DFT results

Calculations on the Sn_Nb defect at the (11-20) 180° domain wall in R3c LiNbO3 (wall of Y type, charge -1, defect at (0.5, 0.5, 0.5) in the non-polar parent phase's rhombohedral cell, coverage of one defect per 82 Å² of wall) with LDA on r2SCAN+rVV10 geometries (remark: not checked against measurements; uncorrected for its images' field, which can attract the wall) yield an activation energy of the single wall step that crosses the defect, taken in the easier direction of 0.126 eV, a barrier to the wall stepping through the defect in the less favorable direction of 0.127 eV, an Ea for domain-wall motion past the defect (overall, easy direction) of 0.263 eV and an Ea for domain-wall motion past the defect (overall, hard direction) of 0.266 eV.

With r2SCAN on r2SCAN+rVV10 geometries, we obtain for substitutional carbon at the Hf site in the 180° polarization domain wall lying on (010) in Pca2_1 Hf0.5Zr0.5O2 (wall: locally Pbca with tetragonal pattern reversed and polar layers in register, cation order: alternating planes along c, charge: 0, defect position: (0, 0, 0) in nonpolar parent cell, wall area per defect: 53 Å², wall motion: O crosses cation plane) (remark: not checked against measurements) an activation energy of the single wall step that crosses the defect, taken in the easier direction of 2.672 eV, a barrier to the wall stepping through the defect in the less favorable direction of 2.681 eV, an Ea for domain-wall motion past the defect (overall, easy direction) of 2.720 eV, an Ea for domain-wall motion past the defect (overall, hard direction) of 2.724 eV and a ΔE‡ for motion of the undefected domain wall, same area of wall of 0.774 eV.

With PBEsol on r2SCAN+rVV10 geometries, we obtain for substitutional tantalum at the Hf site in the 180° polarization domain wall lying on (010) in Pca2_1 Hf0.5Zr0.5O2 (wall: locally Pbca with tetragonal pattern reversed and polar layers in register, cation order: alternating planes along c, charge: +1, defect position: (0, 0, 0) in nonpolar parent cell, wall area per defect: 53 Å², wall motion: O crosses cation plane) (remark: not checked against measurements; uncorrected for its images' field, which can attract the wall) an activation energy of the single wall step that crosses the defect, taken in the easier direction of 0.826 eV, a barrier to the wall stepping through the defect in the less favorable direction of 0.834 eV, an Ea for domain-wall motion past the defect (overall, easy direction) of 0.861 eV and an Ea for domain-wall motion past the defect (overall, hard direction) of 0.862 eV.

Calculations on C replacing N at the 180° (21-30) DW in wurtzite-phase AlN (IDB* model, kink interval 2½ cells, step mechanism: kink motion, charge: -1, wall area per defect: 82 Å²) with PBEsol on r2SCAN+rVV10 geometries (remark: not checked against measurements; uncorrected for its images' field, which can attract the wall) yield an activation energy of the single wall step that crosses the defect, taken in the easier direction of 0.793 eV, a barrier to the wall stepping through the defect in the less favorable direction of 0.793 eV, an Ea for domain-wall motion past the defect (overall, easy direction) of 1.004 eV and an Ea for domain-wall motion past the defect (overall, hard direction) of 1.012 eV.